Si₂I₅ [P1̄, No. 2]
functional: r2SCAN+D4
enthalpy of formation: -0.4 eV per atom